Crystal & Case & Method & Remark & Result \\
\hline
Si(100)-(2×1), with one H on each dimer atom & reaction TiBr4 → TiBr3* + Br* (opening one of the surface's Si-Si bonds), 1.18 nm² cell & r2SCAN+rVV10 & this method missed its lab check on barriers & ΔE‡ (from the adsorbed state) 1.36 eV; E$_{TS}$ − E(separated reactants) 0.97 eV \\
amorphous SiO$_{2}$ with 4.1 OH/nm² & reaction O-Si(OEt)3* + H2O → O-Si(OH)(OEt)2* + EtOH (co-reactant's ligand exchange; following O-H* + Si(OEt)4 → O-Si(OEt)3* + EtOH; the grafted Si is bonded to one O of the surface), 1.45 nm² supercell & ωB97M-V//r2SCAN+rVV10 with a CCSD(T) cluster correction & r2SCAN+rVV10 missed its lab check on barriers; a higher saddle may lie on the way; a lower path may exist; one patch of a glass that a learned potential made & transition-state energy relative to the adsorbed state 1.29 eV; saddle-point energy relative to the separated reactants 0.82 eV; barrier for the back reaction of the adsorbed products 0.78 eV \\